DFT results

r²SCAN + spin-orbit coupling run on TaNi2Te2 in Pnma, r2SCAN structure, axes b < a < c (remark: without dispersion, so weakly bound layers or chains may lie too far apart) finished: G/A (ballistic) across (111) = 0.395 ×10¹⁵ S/m²
DFT (r2SCAN) run on a Si dangling bond (backed by two Ge and one O) near the interface of HfO2/SiO2 on Si0.75Ge0.25(001) strained to Si, 0.4 Å into the Si0.75Ge0.25 from interface 4, the lower (001) face of Si0.75Ge0.25 against SiO2, total charge 0, reaction: among the atoms of Si• + H2S, a step that breaks Hf-S and forms Si-S and Hf-H (remark: one path at one site in one model; a more direct path may be much lower; only H's modes are counted, with one too many at the saddle; not checked against measurements) finished: forward-barrier shift from zero-point motion with hydrogen = -0.063 eV, ZPE(TS) − ZPE(initial state), D isotope = -0.045 eV, ZPE(transition state) − ZPE(final state) for hydrogen = 0.052 eV, zero-point vibrational energy correction to the reverse activation barrier, deuterium isotope = 0.037 eV, ZPE correction to the reaction energy (H) = -0.115 eV, zero-point vibrational energy (ZPVE) correction to the energy of reaction, deuterium case = -0.082 eV